DFT results

A freestanding 0.99 nm thick membrane with (110) surface orientation, made of CuAl2 (space group I4/mcm, #140) (9 atomic layers, both faces Al-terminated and cut 1.35 Å above the next Al layer, with 4.9 O atoms/nm² adsorbed in an ordered layer on the top face) was studied in r2SCAN (remark: not checked against measurements), where its [E(slab + n O) − E(slab) − (n/2) E(O2)]/n without ZPE equals -4.23 eV. e + HfOF → O + HfF+ + 2e (dissociative ionization, gas phase) was studied in r²SCAN-D4//ωB97X-D3(BJ) (remark: not checked against measurements), where its thermodynamic energy threshold E_thr at 0 K equals 14.67 eV. Within HISS, interstitial H near the interface of h-BN on monolayer MoS2 (0.5 Å into the h-BN from interface 1, bonded to 1 N at charge +1, bonded to 1 S at charge -1, Fermi level at the VBM of monolayer MoS2, against H2 molecules) (remark: one site in one model; not converged with the cell's size; not checked against measurements) is found to have a ΔHf (q = +1) of -0.82 eV. Within LAK, MgCu4Sn (space group F-43m) (r2SCAN structure) is found to have a product of bulk resistivity and electron mean free path, ρ₀λ, for constant mean free path of 22.9 ×10⁻¹⁶ Ω m². An O atom (bonded to 3 Hf at 2.00 to 2.12 Å; 4.4 Å into the monoclinic HfO2(010) from the electrode's outer plane) in a stack of monoclinic HfO2(010) between TiN(001) electrodes with 7.5 more O per nm² was studied in PBEsol ΔSCF on r²SCAN geometries (remark: atoms' shifts narrowly missed their lab check; one small model of the interface; the shift's zero is unsure by a few tenths of an eV), where its core-level shift (CLS) of O 1s from its mean binding energy in (010)-oriented monoclinic HfO2 between 3 and 5.5 Å from the metal equals -0.28 eV, its oxygen 1s chemical shift excluding final-state screening, referred to the average photoemission line in monoclinic-phase HfO2(010) between 3 and 5.5 Å from the metal equals -0.26 eV and its O 1s final-state shift in BE vs. the average 3–5.5 Å from the metal in m-HfO2(010) equals -0.02 eV. Within HSE06 on r²SCAN geometries, an In atom (neighbours O at 2.08, 2.09, 2.17, 2.22, 2.25 and 2.29 Å; nearest metal Zn at 3.13 Å; 5.13 Å from the defect) at interstitial H (charge 0; as H on metal; nearest metals Zn at 1.7 Å, Zn at 1.7 Å, Ga at 3.1 Å, Ga at 3.2 Å and Zn at 3.4 Å) in amorphous InGaZnO4 (remark: a learned potential made the glass; the structure isn't a minimum in HSE06; this form is never the stable one in HSE06) is found to have a s-orbital spin population in the atom's PAW sphere of -0.001 electrons, an α minus β p-electron population in the atom's PAW sphere of 0.000 electrons and a d-orbital spin population in the atom's PAW sphere of 0.001 electrons. gaseous Ta(NEt)I3 (name: (ethylimido)triiodotantalum) was studied in r²SCAN-D4//ωB97X-D3(BJ) (remark: not checked against measurements; probably a little low, as the bonds to iodine come out too short), where its VEA equals 1.25 eV and its vertical detachment energy (VDE) of the anion equals 1.76 eV. Within HSE06-D3(BJ)//r²SCAN+rVV10, the reaction [C6H4N3]* + Hf(NMe2)4 → NMe2* + [C6H4N3]Hf(NMe2)3 (Hf(NMe2)4 = tetrakis(dimethylamido)hafnium) at a full inhibitor layer of benzotriazole (bound by benzotriazole + NH2* → C6H4N3* + NH3; 3.4 per nm²), less one molecule per cell, on NH2/NH-terminated amorphous Si3N4 (4.3 NH2/nm², 4.3 NH/nm²) (1.16 nm² cell) (remark: not checked against measurements; from a constrained structure, not a true saddle; its edge-sharing tetrahedra may be unusually reactive; one patch of a glass that a learned potential made; the slab has a lower form; the top may be a constrained point on the way into the layer) is found to have a transition-state energy relative to the separated reactants of 0.81 eV. Within ωB97M-V//ωB97X-D3(BJ), gaseous As(SH) (name: (sulfanyl)arsenic) is found to have an As 4p AO contribution to the ionized MO (vertical ionization) of 70 %, a S 3p AO contribution to the ionized MO (vertical ionization) of 29 % and a root-mean-square radius of the orbital emptied on vertical ionisation of 1.8 Å. The band of the rock of CH3 bonded to Si (the 3rd highest in wavenumber of 3 such; one mode per cell) at the reacting site after the step O-H* + SiMe3Cl → O-SiMe3* + HCl on OH-terminated α-Al2O3(0001) with 15.3 bridging OH nm⁻² (1.4 nm² cell) was studied in r²SCAN+rVV10 (remark: not checked against measurements; the product may have lower forms), where its IR band intensity per simulation cell (electric field along the surface normal) equals 0.2 km/mol. Within RPBE//r²SCAN+rVV10, the reaction SiH4(g) → SiH3* + H* (dissociative adsorption; SiH3 goes to the Al atom and H to the N atom) at two top atoms that surface each other across a trough (bare Al and bare N) on clean (10-10) surface of AlN (1.23 nm² cell) (remark: r2SCAN+rVV10 missed its lab check on barriers) is found to have an energy barrier measured from the adsorbed state of 0.54 eV, a transition-state energy relative to the separated reactants of 0.51 eV and an activation energy of the reverse reaction of 1.55 eV. Within binary-encounter-Bethe (BEB) theory on Hartree-Fock orbitals with an ωB97M-V threshold, gaseous CoCp(CO)2 (name: dicarbonyl(cyclopentadienyl)cobalt) (remark: not checked against measurements; its ionization threshold is unsure; Hartree-Fock's electronic state may differ from DFT's) is found to have a σ_max (total electron-impact ionization) of 18.0 Å² and an electron energy at the ionization cross section maximum of 90 eV.